Simulation summary

4H-SiC, carbon–sulfur complex (C<sub>i</sub>–S<sub>C</sub>), 4H polytype, charge +1, spin 1/2, on the hexagonal site of C, about C1 symmetry, nucleus: Si with 4 C at 1.73 to 1.89 Å, 1.73 Å from the atom with the most spin | DD-PBE0 on HSE06 geometries (remark: the isotropic part lacks core polarization) | isotropic hyperfine constant a(²⁹Si): 24.5 MHz | anisotropic part b of the silicon-29 hyperfine interaction (where A∥ = a + 2b): 1.14 MHz
a free-standing (-111) film of 6 cation layers cut from monoclinic (P21/c) Hf0.5Zr0.5O2, Hf and Zr in alternate planes, bare, doped with 1 Ce for Hf per 44 Å² cell, dopants in the outermost cation layer | LDA on r2SCAN+rVV10 geometries (remark: not checked against measurements) | dopant solution energy per Ce atom, fluorite CeO<sub>2</sub> consumed and monoclinic HfO<sub>2</sub> released: -0.209 eV per Ce | dopant-induced shift in the vacuum-level step ΔE<sub>vac</sub> (dopant side minus far side): -0.42 eV
(Zn, W) co-doped layered hexagonal GaN with 12.5% Zn and 4.17% W on the cation sites, layers held flat, fully relaxed, single Ga<sub>40</sub>Zn<sub>6</sub>W<sub>2</sub>N<sub>48</sub> SQS | r²SCAN (remark: not checked against measurements) | total energy difference with respect to the wurtzite phase: 375.1 meV per formula unit
WN (No. 221), Ta solute, Δμ<sub>i</sub> ≤ 0 and vacancy E<sub>f</sub> ≥ 0 as the only bounds on the rich limits, no limits from other compounds | PBEsol on r2SCAN geometries (remark: not checked against measurements) | W-rich equilibrium activation enthalpy of interstitial diffusion, with its most stable site as the zero of energy: 7.91 eV | N-rich equilibrium activation enthalpy of interstitial diffusion, with its most stable site as the zero of energy: 8.99 eV
gaseous NiH(iPr-amd)⁻, doublet, anion of: (N,N'-diisopropylacetamidinato)hydridonickel | ωB97X-D3(BJ) | Hirshfeld charge q(Ni): -0.19 e | Hirshfeld atomic charge of the terminal H on the Ni centre: -0.27 e | Hirshfeld charge on the iPr-amd (N,N'-diisopropylacetamidinato) ligand: -0.54 e | Hirshfeld atomic spin population of nickel: 0.96 | net Hirshfeld spin population at the lone H ligand of the central Ni: 0.01 | Hirshfeld spin population on the N,N'-diisopropylacetamidinato ligand: 0.04
monoclinic HfO<sub>2</sub> (No. 14), hydrogen–yttrium complex (H<sub>i</sub>–Y<sub>Hf</sub>), charge -1, spin 1/2, about C1 symmetry, nucleus: Hf with 7 O at 2.12 to 2.24 Å and 1 H at 2.33 Å, with the most spin | HSE (remark: hardly checked against measurements for such a metal; this charge is never the stable one; the orbital term is left out, and may be large; the isotropic part lacks core polarization) | Hf-177 isotropic HFCC: -15.1 MHz | dipolar ¹⁷⁷Hf hyperfine coupling constant T (A∥ = a<sub>iso</sub> + 2T): 7.44 MHz
IrO<sub>2</sub> (No. 136), bismuth diffusion via vacancies, replacing iridium, with an iridium-site vacancy as its partner | RPBE on r2SCAN geometries (remark: not checked against measurements; activation energies built on it missed their lab check) | migration energy along [001]: 4.10 eV | upper limit on the migration energy for diffusion in all three dimensions: 4.15 eV | peak energy of the highest impurity–vacancy exchange step, measured from the most strongly bound impurity–vacancy pair: 2.59 eV
β-Si<sub>3</sub>N<sub>4</sub> (0001) surface without adsorbates, F atom (bonded to Si, and to Si of the surface; one of 2 alike) of intact adsorbed SiF4, adsorbed at a surface density of 0.67 × 10¹⁴ per cm² | HSE06 ΔSCF on r2SCAN+rVV10 geometries (remark: its lab check passed, but had no case like this; the surface is metastable, as it has a lower form; partly dissociated, with a bond stretched by over 18%; at best metastable, as a reacted form is lower) | F 1s binding energy (referenced to the vacuum level of the adsorbate-free surface, calibrated to one measured line): 693.49 eV